Computed values

- Mg2CdHg2Se5 (I-4m2): MACE-MPA-0 (machine-learned potential) (remark: without LO-TO splitting) highest-frequency Γ mode without LO–TO splitting 272 cm⁻¹